Crystal  Space group  Case  Method  Formation enthalpy [eV]
Hf₂Be₁₇  R3̄m  neutral Hf vacancy defect (Vac_Hf), in the beryllium-rich limit, using a cell of 38 atoms  DFT (r2SCAN)  2.57